We ran DFT-r2SCAN on interstitial Na at the perfect screw dislocation in SiC (carborundum) (space group F-43m) (Burgers vector 1/2⟨110⟩, line along ⟨110⟩, core structure: glide set, reconstructed with a double period, one defect per 12.3 Å of line) (remark: this method missed its lab check in Si) and found that its Eb to the dislocation (q = +1, Eb > 0 attractive) is 3.60 eV.